Crystal  Space group  Case  Functional  Remark  Result
C  Fd$\bar{3}$m  helium interstitial at the Lomer edge dislocation, Burgers vector 1/2⟨110⟩, line along ⟨110⟩, glide plane (001), core structure: 5/7 ring, one defect per 10.1 Å of line  HSE06 on r2SCAN geometries  the same calculation in r2SCAN missed its lab check in Si; the crystal between the cell's cores is strongly sheared  defect–dislocation interaction energy, attraction counted as positive, Fermi energy 0.03 eV above the valence band edge 3.42 eV; defect–dislocation interaction energy, attraction counted as positive, Fermi energy 4.49 eV above the valence band edge 3.90 eV
gaseous ZrCl2(NEtMe)  -  name: dichloro(ethylmethylamido)zirconium  binary-encounter-Bethe (BEB) theory on G0W0 levels//ωB97X-D3(BJ)  not checked against measurements  Maxwellian EII rate coefficient at kT_e = 2 eV 9.4e-16 m³/s; Maxwellian EII rate coefficient at kT_e = 3 eV 6.2e-15 m³/s; Maxwellian EII rate coefficient at kT_e = 5 eV 3.6e-14 m³/s; Maxwellian EII rate coefficient at kT_e = 10 eV 1.7e-13 m³/s
amorphous In-Ga-Zn oxide (In:Ga:Zn = 1:3:6)  -  In atom (neighbours O at 2.06, 2.14, 2.16, 2.18 and 2.25 Å; nearest metal Zn at 3.04 Å; 5.19 Å from the defect) at an O vacancy with one H 4.0 Å away (charge 0; as H on metal; the missing O was bonded to 1 Ga and 3 Zn; the metals nearest to the vacant site are Zn at 1.6 Å, Zn at 1.7 Å, Zn at 1.8 Å, Zn at 3.5 Å and Zn at 3.5 Å)  LAK on r2SCAN geometries  not checked against measurements; a learned potential made the glass; the isotropic part lacks core polarization; this form is never the stable one in HSE06  ¹¹⁵In isotropic hyperfine coupling constant 37.6 MHz; weakest principal hyperfine coupling to the indium-115 nucleus 35.4 MHz; principal value of A(¹¹⁵In) with the second-largest magnitude 36.0 MHz; principal hyperfine parameter A$_{ii}$ of ¹¹⁵In (largest in magnitude) 41.4 MHz
monoclinic HfO$_2$  P2$_1$/c  zirconium dopant on a hafnium site complexed with a magnesium dopant on a hafnium site, charge -1, spin 1/2, about C1 symmetry, nucleus: Mg with 6 O at 2.02 to 2.24 Å, part of the defect, 2.17 Å from the atom with the most spin  HSE06  this charge is never the stable one  ²⁵Mg nuclear quadrupole coupling constant 4.69 MHz; EFG asymmetry parameter η 0.15; local spin population from Voronoi analysis -0.004 electrons; local s-channel spin population (PAW-sphere projection) -0.001 electrons; p-orbital spin population in the atom's PAW sphere -0.001 electrons
surface decomposition of SiH$_2$I$_2$* to SiHI$_2$* + H* on the Si termination of NbSi$_2$(10$\bar{1}$2)  -  -  harmonic transition-state theory on rev-vdW-DF2  this method missed its lab check on barriers; an adsorbate has partly split; the barrier may be far too high, as the top wasn't joined to the reactant; it probably has a faster way to split; no saddle, as the path falls straight to the products; further bonds break past the saddle  base-10 logarithm of the forward reaction rate constant in s⁻¹ at 200 °C 8.7; base-10 logarithm of the forward reaction rate constant in s⁻¹ at 300 °C 9.4; base-10 logarithm of the forward reaction rate constant in s⁻¹ at 400 °C 9.9
GaSb  -  oxygen dopant on an antimony site, M$_{tot}$ = 0 μ_B at q = +1, M$_{tot}$ = 1 μ_B at q = 0  DD-r2SCAN  one charge is never the lowest (negative U)  donor level (0/+) above E$_v$ 0.43 eV; donor level (0/+) below E$_c$ 0.27 eV
C_O + H near the interface of amorphous Al$_2$O$_3$ on amorphous InGaZn$_4$O$_7$  -  d$_{int}$ = 1.9 Å (in a-InGaZn$_4$O$_7$, from interface #1)  HSE06  one site in one model; one charge is only metastable; the glass itself may hold the carrier; the passivant doesn't stay bonded at the defect; includes a wider rearrangement of the stack; an unsure charge correction; this method missed its lab check  thermodynamic charge-state transition energy (+7/+5) measured from the valence band top of amorphous InGaZn$_4$O$_7$ 3.08 eV
clean RuAl(110) surface  -  ordered monolayer of the thiol C6H6S (R-SH → RS* + ½ H2, R = phenyl), packing density 3.99 molecules/nm², 2 per supercell  r2SCAN+rVV10 on rev-vdW-DF2 geometries  not checked against measurements; r2SCAN+rVV10's magnetism here may be an artefact; a ring has leant over, and binds through its carbons  grafting energy per molecule from the vapour onto the ungrafted surface (favourable when negative) -2.74 eV
dissociation of adsorbed (CH$_3$)$_3$CNH$_2$ into adsorbed CH$_3$C(CH$_2$)(CH$_3$)NH$_2$ and H on CH$_2$CHCH$_2$-precovered Ru(0001) (2.9 CH$_2$CHCH$_2$ per nm²)  -  1.02 nm² of surface per periodic cell  harmonic transition-state theory on r2SCAN+rVV10//rev-vdW-DF2  the same calculation in rev-vdW-DF2 missed its lab check on clean surfaces' barriers; may be too fast, as any rise to the separated fragments isn't counted  base-10 logarithm of the forward reaction rate constant in s⁻¹ at 200 °C 6.2; base-10 logarithm of the forward reaction rate constant in s⁻¹ at 300 °C 7.3; base-10 logarithm of the forward reaction rate constant in s⁻¹ at 400 °C 8.0
orthorhombic Ta$_2$Bi$_2$SrO$_9$  Cmc2$_1$  arsenic dopant on a tantalum site  r2SCAN with HSE06 band edges  a further charge may be stable  highest thermodynamically stable charge state 1 e; lower end of the stable charge-state range -2 e
wet-chemical oxidation of the Ge–Ge bond in the germanium model Ge(OH)$_2$F-GeH$_3$ with aqueous H$_2$O$_2$ as the oxidant  -  1 M etchant, +3 explicit H2O, multi-step oxidation  ωB97M-V/C-PCM//B3LYP-D4  this method missed its lab check; in ωB97M-V/SMD it lies below a neighboring minimum, so is no barrier from that side  first transition-state free energy with respect to infinitely separated reactants (germanium–oxygen bond formation and hydrogen transfer, 25 °C) 43.0 kJ mol⁻¹
reaction AlH2(Me-amd)* → AlH2* + Me-amd* on Al-terminated NiAl(100)  -  Me-amd: N,N'-dimethylacetamidinate  r2SCAN+rVV10//rev-vdW-DF2  this method puts whole depositions too far uphill  ΔE$_{rxn}$ (species adsorbed separately) 0.27 eV
α-cristobalite SiO2(101) with 4.9 single silanols per nm²  -  etch step (*NH)SiF(CH3)2 + HCl(g) → *NH2 + SiClF(CH3)2(g) (HCl breaking the last Si-N back bond), 1.63 nm² cell  r2SCAN+rVV10  -  vacuum-aligned HOMO level of the starting slab -7.14 eV; slab conduction band minimum (CBM) including surface states, relative to vacuum, before reaction -1.13 eV; vacuum-referenced energy of the slab's highest occupied state after reaction and desorption of any volatile product -7.46 eV; vacuum-referenced energy of the slab's lowest unoccupied state after reaction and desorption of any volatile product -1.41 eV
anatase TiO$_2$  -  nitrogen dopant on an oxygen site, M$_{tot}$ = 0 μ_B at q = +5, M$_{tot}$ = 1 μ_B at q = +4  HISS  it has rearranged away from the named sites; one charge is never the lowest (negative U); an unsure charge correction; this method missed its lab check  transition level (4+/5+) above E$_v$ 2.69 eV; transition level (4+/5+) below E$_c$ 1.78 eV
OH-terminated GaN(0001) with H$_2$O replacing OH on one in four of the top Ga atoms  -  surface O atom (bonded to H and Ga, and to Zn of the adsorbate; donating an H bond to O; level with the adsorbate-free surface's top heavy atom; one of 3 alike) beside the adsorbed product of the step O-H* + ZnEt2 → O-ZnEt* + C2H6, surface coverage 0.95 nm⁻²  HSE06 ΔSCF on r2SCAN+rVV10 geometries  its lab check passed, but had no case like this; the slab has an unscreened polarization field; the surface is metastable, as it has a lower form; the slab's own field lowers the top's lines by roughly 0.2 eV against the substrate's; the product may have lower forms  O 1s BE (vs. E$_{vac}$ of the adsorbate-free surface, one-point calibration to experiment) 536.29 eV
the reaction Si3H8* → SiH3SiH2* + SiH3* on Si-terminated MnP-type RhSi(011) (axes b < a < c) precovered with 12.6 Si per nm²  -  1.58 nm² cell  harmonic transition-state theory on RPBE//rev-vdW-DF2  the search may have missed a lower arrangement of the layer  log10 of the reverse rate constant in s⁻¹ at 300 °C, per site at unit coverages -4.8; log10 of the probability of reaction per surface impingement from the gas at 300 °C -15.7
bond-breaking step that turns adsorbed SiH$_3$N(CH$_3$)$_2$ into adsorbed SiH$_2$N(CH$_3$)$_2$ plus hydrogen adatom on Co/Si-terminated CoSi$_2$(110)  -  -  harmonic transition-state theory on r2SCAN+rVV10//rev-vdW-DF2  the same calculation in rev-vdW-DF2 missed its lab check on barriers; an adsorbed state has a lower form, perhaps behind a barrier; it probably has a faster way to split; DFT didn't follow the whole path  base-10 logarithm of the forward reaction rate constant in s⁻¹ at 200 °C 10.2; base-10 logarithm of the forward reaction rate constant in s⁻¹ at 300 °C 10.5; base-10 logarithm of the forward reaction rate constant in s⁻¹ at 400 °C 10.8
aqueous reaction Si(OH)F$_2$-NHSiH$_3$ + HF + H$_3$PO$_4$ (Si–N cleavage, silicon nitride cluster model)  -  with 3 extra water molecules treated explicitly, 1 mol L⁻¹ preassembled etchant, via an associative pathway  r2SCAN-D4/SMD//B3LYP-D4  this method missed its lab check  Gibbs free energy of the reactant complex relative to the separated reactants at 25 °C 18.6 kJ mol⁻¹; ΔG of TS1 for Si-F bond formation at 25 °C with respect to the separate reactants 28.8 kJ mol⁻¹; G(first intermediate, adduct) − G(separated reactants) at 25 °C -7.5 kJ mol⁻¹; ΔG(separated reactants → TS2) at 25 °C (H transfer) -1.7 kJ mol⁻¹; relative Gibbs energy of the adduct INT2 (25 °C, separated reactants as zero) -24.5 kJ mol⁻¹; relative free energy of the product complex (PC) at 25 °C, with the sum of the isolated reactants set to zero -53.2 kJ mol⁻¹
bare (010)-oriented β-Ga$_2$O$_3$ surface  -  O atom (bonded to C; O-C 1.13 Å) of intact adsorbed Mo(CO)6, surface coverage 0.73 nm⁻²  PBEsol ΔSCF on r2SCAN+rVV10 geometries  its lab check passed, but had no case like this; the surface is metastable, as it has a lower form; less sure, as electrons probably drifted into a level that the hole pulls down  O 1s BE (vs. E$_{vac}$ of the adsorbate-free surface, one-point calibration to experiment) 540.27 eV; E$_B$(O 1s) − E$_B$(substrate O 1s) 3.85 eV
diffusion of the interstitial B in bulk fluorite NiSi2  -  -  r²SCAN  not checked against measurements; some host atoms leave their sites in the lowest form  activation energy for migration 0.16 eV
monoclinic (P21/c) HfO2 with Y on 12.5% of the cation sites and Mo on 6.25% of the cation sites  -  stress-free, one quasi-random Hf26Y4Mo2O64 cell  r2SCAN+rVV10  not checked against measurements  total energy relative to the ferroelectric orthorhombic phase (Pca21) -29.1 meV per formula unit
ordered Ga$_{0.5}$Al$_{0.5}$Sb  P$\bar{4}$m2  tungsten dopant on a gallium site, alloy with ordered site occupancies  r2SCAN+rVV10 with HSE06 band edges  spin-orbit coupling matters here, and is left out; less sure for a partly filled d or f shell  donor level (0/+) above E$_v$ 0.68 eV; donor level (0/+) below E$_c$ 0.41 eV
monoclinic ZrO$_2$  -  scandium dopant on a zirconium site complexed with a chlorine dopant on an oxygen site, charge -1, spin 1/2, on the O site with 3 Zr at a mean 2.09 Å, about C1 symmetry, nucleus: Zr with 7 O at 2.03 to 2.30 Å, 4.0 Å from the atom with the most spin  r2SCAN on HSE06 geometries  hardly checked against measurements for such a metal; the orbital term is left out, and may be large; the isotropic part lacks core polarization; in a test radical the isotropic part was over 25% off the all-electron value  anisotropic component (A∥ − A$_{iso}$)/2 of the ⁹¹Zr hyperfine tensor 0.92 MHz
initially bare wurtzite ZnO(10-10), then modified (O replaced by 2 F: 6.0 per nm²)  -  recoil ejection of ZnF from the surface, kick along the outward normal to the group ZnF as a whole with ligands that it shared with its neighbours, which has 1 Zn-O, 2 Zn-F and 1 F-Zn bonds to the surface and whose Zn lies 0.75 Å below the highest atom, 1.34 nm² cell at 0 K, one trajectory after a recoil of 12.09 eV  r2SCAN molecular dynamics  may be off, as the trajectory didn't conserve energy well  potential energy gain after 9.93 fs 0.85 eV; potential energy gain after 20.69 fs 2.01 eV; potential energy gain after 31.98 fs 3.21 eV; potential energy gain after 44.39 fs 4.34 eV; potential energy gain after 58.72 fs 5.51 eV; potential energy gain after 73.52 fs 6.36 eV